Computed values

formula	space group	theory	net magnetization [μB/atom]
cubic CaCePt$_4$	F$\bar{4}$3m, cubic	DFT-r2SCAN	0.0
8H hexagonal perovskite Ba$_2$CrTaO$_6$	-	r2SCAN+U	0.0
tetragonal YCo$_2$SiP	I4mm, tetragonal	DFT-r2SCAN	0.3
orthorhombic Cs$_2$RbPtO$_2$	Pnnm, orthorhombic	r2SCAN+rVV10	0.0
orthorhombic BaSrMg	Pnma, orthorhombic	DFT-r2SCAN	0.1
Na3V(AsO4)(CO3)	P21/m	r2SCAN+U	0.0
monoclinic NiRhCu$_2$	C2/m, monoclinic	DFT-r2SCAN	0.2
YVPt6	P4/mmm	DFT-r2SCAN	0.0